MnFe$_{6}$Co$_{4}$Al in Pmm2, #25 by r2SCAN → shear modulus 103 GPa, Young's modulus 258 GPa
Y3Hf3TiN8 in R-3m by r2SCAN → shear modulus 151 GPa, Young's modulus 365 GPa
Mg$_{2}$Al$_{2}$Si$_{6}$C$_{7}$O$_{3}$ in P$\bar{3}$m1, #164 by r2SCAN+rVV10 → shear modulus 162 GPa, Young's modulus 383 GPa
Ho14Si4As13 in P-3m1 by r2SCAN → shear modulus 58 GPa, Young's modulus 141 GPa
nickel monogermanide in P2$_{1}$3, #198 by r2SCAN → shear modulus 39 GPa, Young's modulus 109 GPa
FeCo$_{47}$Si$_{23}$B in Pm, #6 by r2SCAN → shear modulus 112 GPa, Young's modulus 290 GPa
V2P4S13 in P-1 by r2SCAN+rVV10 → shear modulus 10 GPa, Young's modulus 25 GPa
Hf2TiO6 in Pbcn by r2SCAN+U → shear modulus 77 GPa, Young's modulus 201 GPa
CsSc$_{16}$Te$_{20}$ in P$\bar{6}$m2, #187 by r2SCAN+rVV10 → shear modulus 12 GPa, Young's modulus 31 GPa
GeSb$_{2}$Se$_{4}$ in R3m, #160 by r2SCAN+D4 → shear modulus 21 GPa, Young's modulus 53 GPa
TaO(AsO$_{4}$) in Pnma, #62 by r2SCAN → shear modulus 44 GPa, Young's modulus 118 GPa
MgTi$_{3}$C$_{2}$N$_{2}$ in I4/mmm, #139 by r2SCAN → shear modulus 195 GPa, Young's modulus 463 GPa